DFT results

A Ga atom (bonded to 4 O; to 5 O without the defect; 2.54 Å from the defect) at an O vacancy holding one H (charge -1; as H on metal; the missing O was bonded to 2 In, 1 Ga and 1 Zn; nearest metals Zn at 1.9 Å, In at 2.0 Å, In at 2.5 Å, Ga at 2.6 Å and Zn at 3.2 Å) in a-In–Ga–Zn–O with cation ratio In:Ga:Zn = 2:1:2 was studied in r2SCAN meta-GGA (remark: such values missed their lab check; a learned potential made the glass; metals trap two of the electrons, and in HSE06 such forms are almost never as stable as charge +1), where its ⁷¹Ga NMR quadrupolar coupling parameter C_Q equals -22.5 MHz and its EFG tensor asymmetry equals 0.87.